Simulation summary

InGaZnO4 with an amorphous structure, reaction Ga-O + H2 → Ga-H + H-O of one molecule with one Ga-O bond, single site picked for low TS energy, d(Ga–O) = 1.89 Å, attacked Ga coordination 5 O, leaving O coordination 2 Ga + 1 Zn, angles to the bond at that O = 96°, 149°
functional: r2SCAN+rVV10
remark: this method missed its lab check on reaction energies; a learned potential made the glass; other bonds change too; the search is unsure in glasses with a metal; reducing the cations instead may be far more favourable; the attacked bond doesn't fully break
free energy of reaction (each gas at 1 bar, 25 °C): 0.46 eV
free energy of reaction (each gas at 1 bar, 400 °C): 0.97 eV
free energy of reaction (each gas at 1 bar, 900 °C): 1.65 eV

pristine C54 TiSi2(001), Cl atom (bonded to Si; Cl-Si 2.09 Å) of intact adsorbed Si2Cl6, adsorbed at an areal density of 0.64/nm²
functional: RPBE ΔSCF on r2SCAN+rVV10 geometries
remark: its lab check passed, but had no case like this; the thin slab distorts; the surface is metastable, as it has a lower form; partly dissociated, with a bond stretched by over 18%; at best metastable, as a reacted form is lower; a bond of the surface opens
core-level Cl 2p3/2 binding energy (from the Fermi level, calibrated to one measured line): 199.06 eV

gas-phase dissociative electron attachment e⁻ + BCl3(NCMe) → BCl2(NCMe) + Cl⁻, NCMe: acetonitrile
functional: B2GP-PLYP-D3(BJ)//ωB97X-D3(BJ)
remark: not checked against measurements
thermochemical threshold energy at 0 K: 0.14 eV

gaseous SeMe(SH), name: methyl(sulfanyl)selenium
functional: PBE0-D3(BJ)//ωB97X-D3(BJ)
remark: not checked against measurements
vertical ionization energy: 8.81 eV
adiabatic ionization energy: 8.14 eV
adiabatic electron affinity: 0.67 eV
anion vertical detachment energy: 1.99 eV

wurtzite AlN (P63mc), vacancy on N's site, charge +1, no free-carrier scattering, averaged over directions
functional: HSE06 (partly with r2SCAN force constants) + T-matrix and Boltzmann transport
remark: the same calculation in r2SCAN missed its lab check on dopants that give free carriers; the defect's scattering is probably a little low; a lower structure may have been missed; this charge state may not be the stable one
lattice thermal conductivity at 300 K (1e17 defects/cm³): 340 W/(m K)
lattice thermal conductivity at 300 K (1e18 defects/cm³): 335 W/(m K)
lattice thermal conductivity at 300 K (1e19 defects/cm³): 299 W/(m K)
lattice thermal conductivity at 300 K (1e20 defects/cm³): 183 W/(m K)
lattice thermal conductivity at 300 K (1e21 defects/cm³): 73.4 W/(m K)

bare Mo(110), reaction MoCl3* → MoCl2* + Cl* (further dissociation; following MoCl5 → MoCl4* + Cl* and then MoCl4* → MoCl3* + Cl*; the grafted Mo is bonded to three Mo of the surface), 1.12 nm² cell
functional: rev-vdW-DF2//r2SCAN+rVV10
remark: not checked against measurements
reaction energy: -0.55 eV
reaction energy (to the product, at the best site found): -0.88 eV

B GB diffusion in bcc W (along the Σ3(111)[1-10] STGB)
functional: DFT-r2SCAN
remark: this method missed its lab check
energy of the substitutional B above the most stable state of B there: 1.48 eV
energy of the interstitial B above the most stable state of B there: 0.00 eV

pair of neutral N and Sr atoms in vacuum, head-on impact, CM-frame energies, lowest electronic state obtained
functional: scalar-relativistic ωB97M-V
remark: not checked against measurements
distance of closest approach (at 1 eV): 1.586 Å
distance of closest approach (at 3 eV): 1.471 Å
distance of closest approach (at 10 eV): 1.272 Å
distance of closest approach (at 30 eV): 1.065 Å
distance of closest approach (at 100 eV): 0.837 Å
distance of closest approach (at 300 eV): 0.625 Å